- cubic Cu(111) on an orthorhombic CaBr₂(010) substrate, lattice match 2: r2SCAN+rVV10 shortest interatomic distance across the interface 2.60 angstrom, interface dipole potential -0.0167 eV
- cubic ScNi₂(100) on a tetragonal HfO₂(001) substrate: r2SCAN+rVV10 (remark: this method failed a lab check: work of separation) work per unit area to separate the interface into two free surfaces 2.32 J/m²
- tetragonal MnGa(101) on an orthorhombic CaBr₂(110) substrate: r2SCAN+rVV10 (remark: this method failed a lab check: work of separation) work per unit area to separate the interface into two free surfaces 0.289 J/m²
- hexagonal CdS(0001)A on a rhombohedral Ga₂O₃(0001) substrate: r2SCAN+rVV10 work per unit area to separate the interface into two free surfaces 1.09 J/m², shortest interatomic distance across the interface 2.32 angstrom, interface dipole potential -0.202 eV